First-principles data

amorphous Sc0.7Y0.3O0.91N0.39 on 4H-SiC was studied in dielectric-dependent PBE0 (remark: a learned potential made the glass), where its calculated insulator band gap equals 4.03 eV.